LiSrN (space group P4$_2$/mmc), n-type carriers by HSE06 + spin-orbit coupling → highest power factor normalised by the relaxation time at 300 K 2.2 ×10¹⁰ W/(m K² s), highest power factor normalised by the relaxation time at 600 K 6.0 ×10¹⁰ W/(m K² s), highest power factor normalised by the relaxation time at 900 K 11 ×10¹⁰ W/(m K² s)
ordered Hg$_{0.5}$Cd$_{0.5}$Se (space group P3m1) by r²SCAN+rVV10 → phonon contribution to the Helmholtz free energy (T = 50 K) 18 meV per atom, phonon contribution to the Helmholtz free energy (T = 100 K) 9 meV per atom, phonon contribution to the Helmholtz free energy (T = 200 K) -23 meV per atom, phonon contribution to the Helmholtz free energy (T = 298 K) -67 meV per atom, phonon contribution to the Helmholtz free energy (T = 600 K) -245 meV per atom, phonon contribution to the Helmholtz free energy (T = 1000 K) -541 meV per atom
alpha-trisilicon tetranitride (space group P31c), at 600 K by r2SCAN meta-GGA → lattice thermal conductivity κ$_L$ in the a direction 52 W/(m K), phonon thermal conductivity along b 52 W/(m K), κ$_{ph}$ ∥ c 68 W/(m K)
KYbSe$_2$ (potassium ytterbium selenide) (space group R$\bar{3}$m) by r²SCAN+rVV10 → net spin moment 0.00 μB per atom
TiPdGe (space group Pnma) by r²SCAN + spin-orbit coupling (remark: The undoped crystal's own electrons and holes change the coefficient by 10 μV/K or more up to 10²⁰ per cm³ at 300 K, up to 10²¹ at 600 K and up to 10²¹ at 900 K, and the second set's often at heavier doping and lower temperature too. Those values hang on the overlap, and on giving electrons and holes the same relaxation time. HSE06 gives these bands no gap) → undoped thermopower at 300 K with ∇T along a 61 μV/K, undoped thermopower at 600 K with ∇T along a 58 μV/K, undoped thermopower at 900 K with ∇T along a 42 μV/K, Seebeck tensor component S$_{bb}$ at 300 K without doping -7 μV/K, Seebeck tensor component S$_{bb}$ at 600 K without doping -3 μV/K, Seebeck tensor component S$_{bb}$ at 900 K without doping 15 μV/K
MgCdZn2Te4 (space group I-42m) by r2SCAN meta-GGA → average static dielectric constant 9.5, mean polar phonon frequency 25 meV, average phonon energy 16 meV
CsPrS$_2$ (space group R$\bar{3}$m), at 300 K by r²SCAN+rVV10 → third-order force as a percentage of the second-order force for classical thermal displacements 22, percent of heat-carrying phonon scattering due to four-phonon processes 11, coherence contribution to lattice thermal conductivity in percent 2
MgGeP2 (space group I-42d) by r2SCAN meta-GGA → largest electro-optic tensor element r$_{ij}$ 3.54 pm/V, maximum n³r 86.1 pm/V, largest n³r divided by the dielectric constant along the field 8.12 pm/V
Pr3Si2S8I (space group C2/c), at 600 K by r2SCAN meta-GGA → 50% quantile of the κ$_L$-weighted phonon frequency distribution 33 cm⁻¹, 90% quantile of the κ$_L$-weighted phonon frequency distribution 128 cm⁻¹
La(SO$_4$)Cl (space group P2$_1$/c) by r2SCAN meta-GGA → root mean square displacement (RMSD) of La along the crystallographic a axis at 298 K 0.082 angstrom, rms displacement u$_{rms}$ of La along [010] at T = 298 K 0.083 angstrom, r.m.s. amplitude of thermal vibration of La along the c-axis at T = 298 K 0.105 angstrom, root mean square displacement (RMSD) of S along the crystallographic a axis at 298 K 0.077 angstrom, rms displacement u$_{rms}$ of S along [010] at T = 298 K 0.083 angstrom, r.m.s. amplitude of thermal vibration of S along the c-axis at T = 298 K 0.092 angstrom
KCuS (space group Pnma), at 300 K by r²SCAN+rVV10 → median group velocity v$_g$ of the heat carriers in the direction of maximum thermal conductivity 1.7 km/s, median lifetime of heat-carrying phonons along the direction of highest thermal conductivity 5.5 ps
In2AlP3 (space group I-4m2) by r2SCAN meta-GGA → effective LO phonon energy ħω_LO 45 meV
Cu$_2$CoF$_6$ (space group Cc), at 300 K by r²SCAN+U → C$_V$ 3.00 MJ/(m³ K)
trigonal yttrium oxide fluoride, n-type carriers by HSE06 + spin-orbit coupling → highest power factor normalised by the relaxation time at 300 K 19 ×10¹⁰ W/(m K² s), highest power factor normalised by the relaxation time at 600 K 35 ×10¹⁰ W/(m K² s), highest power factor normalised by the relaxation time at 900 K 48 ×10¹⁰ W/(m K² s)
NiCu3 (space group Pm-3m) by r2SCAN meta-GGA → resistivity temperature coefficient α at 300 K 0.37 % per K, electrical resistivity at 77 K 0.40 micro-ohm cm, resistivity of a 8 nm nanowire along the most favorable of the three axes at 300 K 12 micro-ohm cm, current-weighted electron mean free path at 300 K 28 nm, Drude relaxation time at 300 K 42 fs, electronic thermal conductivity κ$_e$ at 300 K estimated using the Wiedemann-Franz law 240 W/(m K)
Ti$_3$TaN$_4$ (space group Pm$\bar{3}$m) by r2SCAN meta-GGA → highest phonon frequency ω$_{max}$ 651 cm⁻¹, average phonon wavenumber 362 cm⁻¹, Debye temperature θ$_D$ from the average phonon frequency 695 K, widest phononic band gap 218 cm⁻¹, ZPE 67.4 meV per atom, specific heat c$_v$ at 298 K 0.398 J g⁻¹ K⁻¹